DFT results

Crystal, Symmetry, Method, Result
MoRhPdPt, P4mm, r²SCAN, elastic constant (C11) 449 GPa; elastic constant (C12) 118 GPa; elastic constant (C13) 171 GPa; elastic constant (C33) 364 GPa; elastic constant (C44) 115 GPa; elastic constant (C66) 65.8 GPa
C22H34N2Ni2O20, P-1, r²SCAN+rVV10, formation energy -0.68 eV per atom
GeSbCl, P2/m, HSE, calculated least direct gap 1.31 eV; calculated band gap with spin-orbit coupling 1.15 eV; calculated least direct gap with spin-orbit coupling 1.27 eV
Y2MnIr3, R-3m, r²SCAN, absorption of a small sphere in water (400 to 700 nm) 14 μm²/μm³; absorption of a small sphere in water (700 to 1350 nm) 4.3 μm²/μm³
TiCr2Si6, C222, r²SCAN, "electrons per atom (filled shells, Ti 3d) 3.3; band centre from the Fermi level (filled shells, Ti 3d) -2.14 eV; electrons per atom (filled shells, Cr 3d) 5.5; band centre from the Fermi level (filled shells, Cr 3d) -2.15 eV; electrons per atom (filled shells, Si 3p) 2.7; band centre from the Fermi level (filled shells, Si 3p) -4.85 eV"
Na2Cu2ZrSe4, C2/m, r²SCAN, quadrupole coupling size (Cu) 8.29 MHz; highest NQR line (Cu) 4.27 MHz; field gradient Vzz (Zr) -3.26 ×10²¹ V/m²; field gradient's asymmetry (Zr) 0.62; quadrupole coupling size (Zr) 13.9 MHz; highest NQR line (Zr) 3.91 MHz
PdAuGa2, P21/m, r²SCAN, unscreened plasma energy of free electrons 6.35 eV; least unscreened plasma energy over polarisations 6.04 eV; lowest plasmon 14.56 eV; plasmonic quality −ε1/ε2 at 633 nm 0.41; sunlight absorbed by an opaque piece 32 %; daylight through a 10 nm film 18 %
KAgAu2F8, I-4, r²SCAN, calculated least direct gap 1.84 eV; calculated band gap with spin-orbit coupling 1.75 eV
Na3HoSc2Se6, C2/m, r²SCAN, mean electron effective mass 0.70 electron masses
Pd3Pt2Cu4, C2/m, r²SCAN, volume 13.6 Å³ per atom
LaScGa3, Cmcm, r²SCAN, reflectance (450 nm) 45 %; reflectance (550 nm) 46 %; reflectance (633 nm) 50 %; reflectance (650 nm) 51 %
La3Ni2Si3, Cmcm, r²SCAN, mean Bader basin volume (La) 22.7 Å³; mean Bader basin volume (Ni) 17.8 Å³; mean Bader basin volume (Si) 23.8 Å³
Sc5Au4Sn, P4/mmm, r²SCAN, width of hyperbolic range 0.00 eV; mean interband ε2 from 800 to 2500 nm 29
SrPt3Si2, P63/mmc, r²SCAN, interband ε2 (3 eV) 7.9; interband ε2 (5 eV) 6.6
NaCdBi, P63mc, r²SCAN+rVV10, reflectance (450 nm) 56 %; reflectance (550 nm) 50 %; reflectance (633 nm) 49 %; reflectance (650 nm) 49 %
Cu2Au2Sn, P4/mbm, r²SCAN, nearest neighbours (Cu–Cu) 2.64 Å; nearest neighbours (Cu–Au) 2.65 Å; nearest neighbours (Cu–Sn) 2.71 Å